Computed values

With binary-encounter-Bethe (BEB) theory on G0W0 levels//ωB97X-D3(BJ), we obtain for gaseous SiPhF2 (name: difluoro(phenyl)silicon) (remark: not checked against measurements) a total electron-impact ionization cross section at 70 eV of 18.1 Å², a total electron-impact ionization cross section at 100 eV of 17.9 Å², a total electron-impact ionization cross section at 200 eV of 14.6 Å², a total electron-impact ionization cross section at 500 eV of 8.79 Å² and a total electron-impact ionization cross section at 1000 eV of 5.39 Å².